Calculated properties

In-Ga-Zn oxide (amorphous, 1:3:6 metal atomic ratio), Ga atom (bonded to 4 O; 3.61 Å from the defect) at an O vacancy with one H 3.7 Å away (charge -1; as H on metal; the missing O was bonded to 1 Ga and 3 Zn; the metals nearest to the vacant site are Ga at 1.3 Å, Ga at 1.7 Å, Zn at 2.3 Å, Zn at 3.3 Å and Zn at 3.4 Å) by LAK on r²SCAN geometries (remark: such values missed their lab check; a learned potential made the glass; metals trap two of the electrons, and in HSE06 such forms are almost never as stable as charge +1) -> quadrupole coupling C_Q of ⁷¹Ga 12.4 MHz
alpha-quartz SiO2 [P3221], B on Si's site next to interstitial Li, in its lowest form at each charge by HSE06 (remark: the supercell may bias an open shell's anisotropy; not checked against measurements) -> change in formation energy at a hydrostatic volume change of -1.5% (charge +1, Fermi level at the valence band top) 1 meV, change in formation energy at a hydrostatic volume change of +1.5% (charge +1, Fermi level at the valence band top) 2 meV, change in formation energy at -2% biaxial strain in the (001) plane (charge +1, Fermi level at the valence band top) -3 meV, change in formation energy at +2% biaxial strain in the (001) plane (charge +1, Fermi level at the valence band top) -27 meV, change in formation energy at -1% strain under uniaxial stress along [100] in the most favourable orientation (charge +1, Fermi level at the valence band top) -22 meV, change in formation energy at +1% strain under uniaxial stress along [100] in the most favourable orientation (charge +1, Fermi level at the valence band top) -36 meV
interstitial H in amorphous In-Ga-Sn oxide (In:Ga:Sn = 4:1:1), 155-atom sample no. 6 by r²SCAN + transition-state theory (remark: a learned potential made the glass; the activation energy is too high, to judge by measurements on In-Ga-Zn oxides) -> log10 of the defect's diffusivity in cm²/s (charge +1, at 100 °C) -20.0, log10 of the defect's diffusivity in cm²/s (charge +1, at 200 °C) -16.0, log10 of the defect's diffusivity in cm²/s (charge +1, at 300 °C) -13.4, log10 of the defect's diffusivity in cm²/s (charge +1, at 400 °C) -11.6
hydroxylated monoclinic HfO2(-111) with terminal and bridging OH densities of 2.3 and 2.3 nm⁻² respectively, band of the bend of OH bonded to Mo (mixed with the Hf-O stretch of O bonded to Hf and Mo; one mode per cell) at the reacting site after the step O-MoO2Cl* + H2O → O-MoO2(OH)* + HCl (earlier: MoO2Cl2 binds at O-H and loses Cl as HCl), 1.3 nm² surface cell by r²SCAN+rVV10 (remark: the product may have lower forms) -> share of the named motion in the band 35 %
TaB2 [P6/mmm], Zr diffusion by exchange with a vacancy, substitutional on the Ta site, paired with V_Ta by PBEsol on r²SCAN geometries (remark: not checked against measurements) -> solute-vacancy binding energy (positive if they attract) 0.00 eV
CH3 adsorbed on Al/Rh-terminated RhAl(110) precovered with 15.8 Rh per nm², 1.01 nm² cell by rev-vdW-DF2 -> shortest bond from adsorbate C to surface Rh 2.18 Å, shortest bond from adsorbate H to surface Rh 2.02 Å, longest C-H bond length within the adsorbate 1.14 Å
alpha-Al2O3 [R-3c], Ca substitutional on Al paired with an Al vacancy defect, q = -2 by r²SCAN -> Bader charge of O (mean over 2 atoms 2.7 Å from the defect's centre) -1.65 e, Bader charge of O (one atom 2.8 Å from the defect's centre) -0.87 e, Bader charge of O (one atom 3.2 Å from the defect's centre, the lower in value of 2 sorts there) -1.64 e, Bader charge of O (one atom 3.2 Å from the defect's centre, the higher in value of 2 sorts there) -0.86 e, Bader charge of O (one atom 4.0 Å from the defect's centre) -1.63 e, Bader charge of O (one atom 4.1 Å from the defect's centre) -1.64 e
diamond cubic Si [Fd-3m], substitutional Tc impurity, N↑ − N↓ equivalent to 1 μB at q = 0 and 0 μB at q = -1 by DD-r²SCAN (remark: such values missed their lab check) -> emission width at 0 K (electron capture at charge 0) 0.12 eV, emission width at 0 K (hole capture at charge -1) 0.11 eV
Ge–O bond cleavage of the Ge(GeH3)2(OH)–OGeH3 cluster (native GeOx model) by OH⁻ in water, extra explicit waters: 3, etchant: 1 M, mechanism: associative by PBE0-D3(BJ)/SMD//B3LYP-D4 (remark: this method missed its lab check) -> Gibbs energy barrier at 25 °C (largest rise from the reactants or any minimum reached first) 42.3 kJ/mol, log10 of the Eyring rate per bond in s⁻¹ (25 °C, 1 mol/L of etchant) 5.4
Al(Me-amd)(C2H5)2 adsorbed on Al-terminated NiAl(100), Me-amd: N,N'-dimethylacetamidinate by optB88-vdW//rev-vdW-DF2 (remark: the same calculation in rev-vdW-DF2 missed its lab check; a bond is so stretched that an adsorbate may be little more than its pieces) -> adsorption energy (negative if bound) -3.31 eV, formation energy (against Al(s), CH4(g), NH3(g) and H2(g)) 2.50 eV
AlN(10-10), with one NH2 on each top Al and one H on each top N, band of the Al-N stretch of NH bonded to Al and Hf (mixed with the Hf-N stretch of NH bonded to Al and Hf; wag of NH2 bonded to Al and Hf; one mode per cell) at the reacting site after the step N-H* + HfCl4 → N-HfCl3* + HCl, 0.9 nm² cell by rev-vdW-DF2 (remark: not checked against measurements; the product may have lower forms) -> infrared intensity (per cell, field normal to the surface) 48 km/mol
amorphous indium zinc oxide with an atomic In:Zn ratio of 1:5, Zn atom (bonded to 4 O at 1.89 to 2.24 Å), sample 4, generated by quenching, no defect introduced by LAK on r²SCAN geometries (remark: such values missed their lab check; a learned potential made the glass) -> quadrupole coupling C_Q of ⁶⁷Zn 32.3 MHz
planar-constrained hexagonal h-AlN with 8.33% of the cations replaced by In and 8.33% by Y, relaxed lattice parameters and positions (zero stress), one Al40In4Y4N48 SQS, no configurational averaging by LDA (remark: not checked against measurements) -> energy relative to the wurtzite phase 225.6 meV per formula unit
surface reaction O3_ads → O2_ads + O_ads on Rh(211) with 7.5 × 10¹⁴ cm⁻² of preadsorbed O, supercell area of 1.07 nm² by optB88-vdW//rev-vdW-DF2 (remark: not checked against measurements; a stray imaginary mode, so a lower structure may lie near; an adsorbed state may be short-lived; it may split as it lands) -> reaction energy (each species adsorbed separately) -1.85 eV
gaseous GeH3(OiPr), name: isopropoxygermane by binary-encounter-Bethe (BEB) theory on G0W0 levels//ωB97X-D3(BJ) (remark: this method missed its lab check) -> peak total electron-impact ionization cross section 15.0 Å²
a-Si:H with C_H = 10 at.% (simulation cell: H12Si108), reaction Si-Si + H2S → Si-SH + H-Si of one molecule with one Si-Si bond, at one 2.41 Å bond picked as typical, with the attacked Si bonded to 4 Si, and the leaving Si to 4 Si at angles of 90°, 107° and 118° to the bond, at the transition state by r²SCAN+rVV10 (remark: a learned potential made the glass) -> imaginary wavenumber with the rest of the glass held still 664 cm-1, distance from the attacked Si to the leaving Si 2.92 Å, distance from the attacked Si to the molecule's S 2.29 Å, distance from the molecule's S to the transferred H 1.51 Å, distance from the leaving Si to the transferred H 1.91 Å